Simulation summary

[LAK on r2SCAN geometries] amorphous multicomponent oxide with In, Ga and Zn cations in a mole ratio of 1:4:1, H atom (neighbours Ga at 1.63 Å (which has 4 O), Zn at 1.80 Å (3 O); nearest O at 2.34 and 2.42 Å) at interstitial H (charge -1; as H on metal; nearest metals Ga at 1.6 Å, Zn at 1.8 Å, Ga at 2.8 Å, Ga at 2.9 Å and Ga at 3.0 Å) (remark: such values missed their lab check, which had only other elements; a learned potential made the glass; usually not the lowest form at this charge): C_Q(²H) = 0.073 MHz, electric field gradient asymmetry parameter = 0.18
[HSE06 on r2SCAN geometries] amorphous multicomponent oxide with In, Ga and Zn cations in a mole ratio of 2:1:1, In atom (neighbours O at 2.06, 2.15, 2.21 and 2.27 Å; H at 2.25 Å; nearest metal In at 3.03 Å; 2.02 Å from the defect) with the most spin in its sphere at an O vacancy holding one H (charge 0; as H on metal; the missing O was bonded to 3 In and 1 Zn; nearest metals In at 2.0 Å, In at 2.1 Å, In at 2.4 Å, Zn at 2.5 Å and Zn at 3.5 Å) (remark: not checked against measurements; a learned potential made the glass; it may ionize in a larger cell; this method's Ga and In couplings were 30 to 70% too small in two measured radicals; the isotropic part lacks core polarization; this form is never the stable one in HSE06): ¹¹⁵In Fermi contact hyperfine coupling = 2517 MHz, smallest-magnitude eigenvalue of the In-115 hyperfine matrix = 2449 MHz, ¹¹⁵In hyperfine coupling tensor principal component (intermediate in magnitude) = 2453 MHz, principal hyperfine parameter Aii of ¹¹⁵In (largest in magnitude) = 2647 MHz